Q: What does MACE-MPA-0 (machine-learned potential) give for Co2IrNi (P4/mmm, No. 123)?
A: The lowest optical phonon at the zone centre (negative if imaginary) is 132.7 cm⁻¹.

Task: estimate the DD-r2SCANH result for Sc2Ga4AlInO12 (C2, No. 5).
Answer: computed band gap 5.6 eV